La4SbTe2S (P2/m) by r2SCAN+rVV10 → quadrupole coupling size (S) 1.01 MHz, highest NQR line (S) 0.507 MHz
NaLiBa2Cl6 (P21/c) by r2SCAN+rVV10 → quadrupole coupling size (Li) 0.067 MHz, highest NQR line (Li) 0.037 MHz, field gradient Vzz (Ba) -4.05 ×10²¹ V/m², field gradient's asymmetry (Ba) 0.63, quadrupole coupling size (Ba) 23.1 MHz, highest NQR line (Ba) 12.3 MHz
NdCdPO (R-3m) by DFT-r2SCAN → quadrupole coupling size (O) 1.21 MHz, highest NQR line (O) 0.362 MHz
C10H12ClNO (P-1) by r2SCAN+rVV10 → quadrupole coupling size (N) 3.53 MHz, highest NQR line (N) 2.98 MHz, field gradient Vzz (Cl) 36.7 ×10²¹ V/m², field gradient's asymmetry (Cl) 0.01, quadrupole coupling size (Cl) 72.6 MHz, highest NQR line (Cl) 36.3 MHz
RbCaZnI5 (C2/c) by r2SCAN+rVV10 → quadrupole coupling size (Ca) 2.35 MHz, highest NQR line (Ca) 0.499 MHz, field gradient Vzz (Zn) -1.06 ×10²¹ V/m², field gradient's asymmetry (Zn) 0.11, quadrupole coupling size (Zn) 3.13 MHz, highest NQR line (Zn) 0.935 MHz
BaMgRhGa2 (P4/mmm) by DFT-r2SCAN → quadrupole coupling size (Ga) 74.8 MHz, highest NQR line (Ga) 38.3 MHz
MnAl2TiO6 (R3) by r2SCAN+U → quadrupole coupling size (Ti) 22.0 MHz, highest NQR line (Ti) 4.72 MHz
Tl2ZrI4Br2 (C2/m) by r2SCAN+rVV10 → quadrupole coupling size (Br) 65.1 MHz, highest NQR line (Br) 32.6 MHz
LaAuIn2 (Cmcm) by DFT-r2SCAN → quadrupole coupling size (In) 90.7 MHz, highest NQR line (In) 15.1 MHz
Mn2CoRu (P4/mmm) by DFT-r2SCAN → quadrupole coupling size (Co) 15.9 MHz, highest NQR line (Co) 3.41 MHz, field gradient Vzz (Ru) -0.91 ×10²¹ V/m², field gradient's asymmetry (Ru) 0.00, quadrupole coupling size (Ru) 10.1 MHz, highest NQR line (Ru) 3.04 MHz
Ba2MgGa3Al4 (P-4m2) by DFT-r2SCAN → quadrupole coupling size (Mg) 8.55 MHz, highest NQR line (Mg) 2.56 MHz
Li2TlAsBr6 (R-3) by r2SCAN+rVV10 → quadrupole coupling size (Br) 205 MHz, highest NQR line (Br) 103 MHz
ZnMnCrS4 (Imma) by DFT-r2SCAN → quadrupole coupling size (Mn) 4.27 MHz, highest NQR line (Mn) 1.22 MHz, field gradient Vzz (Cr) -0.61 ×10²¹ V/m², field gradient's asymmetry (Cr) 0.38, quadrupole coupling size (Cr) 2.23 MHz, highest NQR line (Cr) 1.14 MHz
ScRu2Si2 (I4/mmm) by DFT-r2SCAN → quadrupole coupling size (Ru) 83.5 MHz, highest NQR line (Ru) 25.1 MHz, field gradient Vzz (Si) 1.33 ×10²¹ V/m², field gradient's asymmetry (Si) 0.00
NaInGa2Br8 (P-3) by r2SCAN+rVV10 → quadrupole coupling size (In) 1.12 MHz, highest NQR line (In) 0.186 MHz, field gradient Vzz (Ga) -0.51 ×10²¹ V/m², field gradient's asymmetry (Ga) 0.00, quadrupole coupling size (Ga) 2.11 MHz, highest NQR line (Ga) 1.05 MHz
Rb2K2RhO4 (C2/m) by DFT-r2SCAN → quadrupole coupling size (O) 4.60 MHz, highest NQR line (O) 1.38 MHz